{"compound": "N dopant at the O site of amorphous In-Zn-O with cation ratio In:Zn = 2:1", "system": "on the site of a host O formerly bound to In (2.10 Å), In (2.18 Å), In (2.26 Å) and In (2.26 Å)", "method": "r2SCAN meta-GGA", "remark": "a learned potential made the glass; not checked against measurements, and a related check on crystals missed; a single hole may be bound too weakly; one site in one model", "effective correlation energy U_eff [eV]": -0.42}
{"compound": "interstitial O2 in a-Ga2O3", "system": "at a void-edge site hosting molecular O2 (S = 1) at q = 0, neither O coordinated to a metal", "method": "DD-PBE0", "remark": "a learned potential made the glass; not checked against measurements, and a related check on crystals missed; one site in one model", "effective correlation energy U_eff [eV]": 0.40}
{"compound": "Ga on As's site near the interface of pseudomorphic Al0.25Ga0.75As on GaAs(001)", "system": "4.9 Å into the Al0.25Ga0.75As from interface 1, at a site bonded to 1 Al + 3 Ga", "method": "TASK", "remark": "one site in one model; not converged with the cell's size; the same calculation in HSE06 missed its lab check", "effective U for charge state +1 [eV]": 0.28}
{"compound": "O interstitial defect near the interface between SiO2 and the underlying Si3N4", "system": "site in a-SiO2 at 5.5 Å from interface no. 1, coordinated by 2 Si in the 0 state and by 2 Si in the -2 state", "method": "TASK", "remark": "one site in one model; the defect moves or rebonds away from this site; not converged with the cell's size; its depth differs with its charge; the same calculation in HSE06 missed its lab check", "effective U for charge state -1 [eV]": 0.06}